Ti3MoSi3Ge (Pmm2)
functional: PBEsol
longest Ge–neighbour distance in the first coordination sphere: 2.909 Å

Pt4Pd2GeSi2 (Immm), [010] axis strained uniaxially by +3%
functional: r2SCAN
longest Ge–neighbour distance in the first coordination sphere: 2.568 Å
average transverse strain: -1.221 %

GeSi2O6 (C222), +1% uniaxial strain along [010]
functional: PBEsol
longest Ge–neighbour distance in the first coordination sphere: 1.735 Å
average transverse strain: -0.324 %

SnGeSiSe6 (P2), (100)-plane biaxial strain: +1.6%
functional: PBEsol
longest Ge–neighbour distance in the first coordination sphere: 2.425 Å
out-of-plane strain normal to (100): -2.116 %

GeBiSbTe4 (C2/m), (010)-plane biaxial strain: -0.5%
functional: r2SCAN
longest Ge–neighbour distance in the first coordination sphere: 2.993 Å
out-of-plane strain normal to (010): 0.423 %

ordered Si1.5Ge0.5C (Imm2), (001)-plane biaxial strain: -3%
functional: PBEsol
longest Ge–neighbour distance in the first coordination sphere: 2.370 Å
out-of-plane strain normal to (001): 2.256 %

CoCuGeSi (Pm), [010] axis strained uniaxially by +1.6%
functional: PBEsol
longest Ge–neighbour distance in the first coordination sphere: 2.775 Å
average transverse strain: -0.627 %

cobalt germanide (CoGe2) (Cmce), P = 2 GPa
functional: PBEsol
longest Ge–neighbour distance in the first coordination sphere: 2.968 Å
change in cell volume: -1.295 %

palladium nickel germanide (PdNiGe2) (Pmn21), [100] axis strained uniaxially by -0.5%
functional: PBEsol
longest Ge–neighbour distance in the first coordination sphere: 2.877 Å
average transverse strain: 0.224 %

GeTeSe4 (Cmmm), at 1.5 GPa
functional: PBEsol
longest Ge–neighbour distance in the first coordination sphere: 2.585 Å
change in cell volume: -2.582 %

ordered Sn0.25Ge0.75S (Pm), [100] axis strained uniaxially by +0.5%
functional: PBEsol
longest Ge–neighbour distance in the first coordination sphere: 3.025 Å
average transverse strain: -0.121 %

ordered Sn1.5Si1.5Ge2C (Pmm2), (100)-plane biaxial strain: +1%
functional: r2SCAN
longest Ge–neighbour distance in the first coordination sphere: 2.590 Å
out-of-plane strain normal to (100): -0.712 %